First-principles data

In4GaP3As2 (space group R3m), +2.4% biaxial strain in the (0001) plane
functional: PBEsol
lattice parameter a: 4.255 angstrom
unit-cell edge length c: 50.33 angstrom
calculated density: 4.873 g/cc
average nearest-neighbour interatomic distance: 2.539 angstrom
smallest first-neighbour distance of arsenic: 2.453 angstrom
maximum first-shell bond length around arsenic: 2.631 angstrom

NbWTe₄ (niobium tungsten telluride) (space group P6̄m2), +1% [11̄00] uniaxial strain
functional: r2SCAN+rVV10
density of electronic states g(E) within roughly 0.2 eV on either side of the Fermi level: 0.521 states/eV per atom